First-principles data

r2SCAN predicts that polar orthorhombic (Pca21) Hf0.5Zr0.5O2 with Ge on 3.12% of the cation sites and Ce on 3.12% of the cation sites (stress-free, one quasi-random Hf15Zr15GeCeO64 cell, single domain, axis 1 the long one and 3 along the polarization as counted from fluorite) (remark: not checked against measurements) has an elastic constant C44 of 85 GPa, an elastic constant C55 of 77 GPa and an elastic constant C66 of 115 GPa.